formula, symmetry, system, theory, remark, ⁶⁷Zn isotropic hyperfine interaction A_iso [MHz], ⁶⁷Zn anisotropic hyperfine constant b (A∥ = a + 2b) [MHz]
wurtzite ZnO, P63mc, "F on O's site next to N on O's site, charge +1, spin 1/2, about Cs symmetry, nucleus: Zn with 3 O at 1.95 to 1.97 Å and 1 N at 2.03 Å, 2.03 Å from the atom with the most spin, mean of 2 alike", r2SCAN on HSE06 geometries, the isotropic part lacks core polarization, -10.0, 8.15